TaGaP (space group P4/nmm) / r2SCAN+SOC / calculated band gap E_g 0.00 eV
CsKAsH (space group P3m1) / DFT (r2SCAN) / frequency of the lowest Γ-point optical mode (negative values denote imaginary frequencies) 47.45 cm^-1
CuGeP2 (space group I-42d), +2% biaxial strain parallel to (001) / DFT (LDA) / frequency of the lowest Γ-point optical mode (negative values denote imaginary frequencies) 101.9 cm^-1
Hg3GeO4 (space group P1) / SevenNet-l3i5+D3(BJ) (machine-learned potential) (remark: without LO-TO splitting) / ω_max(Γ) 740 cm^-1